BN_ad → B_ad + N_ad on RhSi(011) (MnP-type, Si-terminated, axes b < a < c) by optB88-vdW//rev-vdW-DF2 (remark: the same calculation in rev-vdW-DF2 missed its lab check) => activation energy from the adsorbed reactant 2.87 eV